the (11-20) rhombohedral InAlCTe surface [#160] (3.9 Å film) was studied in PBE, where its ionization energy equals 5.0 eV. Within PBE, the (11-20) surface of CdMnSe2 [R3m] (8.6 Å film) is found to have an ionization energy of 4.9 eV. Within PBEsol, the (100) surface of Al3As2Sb [Imm2] (10.3 Å film) is found to have an ionization energy of 5.2 eV. Within PBE+D3(BJ), a freestanding sheet of monoclinic ordered HfSe$_{0.75}$S$_{1.25}$ [#8] (1 layer) is found to have an ionization energy of 5.9 eV. A freestanding sheet of monoclinic Hf$_3$SSe$_5$ [#8] (3 layers) was studied in PBE (remark: doubtful), where its ionization energy equals 5.8 eV. Within HSE06@PBE, the (1 0 0) orthorhombic GaAl$_4$P$_3$As$_2$ surface [#44] (7.9 Å film) is found to have an ionization energy of 6.0 eV. the (1 0 0) orthorhombic In$_3$PAs$_2$ surface [#44] (8.5 Å film) was studied in AM05, where its ionization energy equals 5.0 eV. the (11-20) trigonal AlBN$_2$ surface [#156] (8.6 Å film) was studied in LDA, where its ionization energy equals 5.4 eV. Within PBEsol, the (0 0 1) orthorhombic Mg$_2$ZnO$_3$ surface [#71] (17.9 Å film) is found to have an ionization energy of 4.4 eV. Within optB86b-vdW, a sheet of CaH2O2 [P-3m1] (3 layers) is found to have an ionization energy of 4.9 eV. Within PBE, the (1 0 0) tetragonal LiZnPS$_4$ surface [#82] (5.7 Å film) is found to have an ionization energy of 6.1 eV. the (0 1 0) orthorhombic ordered Sn$_{0.5}$Ge$_{0.5}$N surface [#46] (3.8 Å film) was studied in optB88-vdW, where its ionization energy equals 5.0 eV.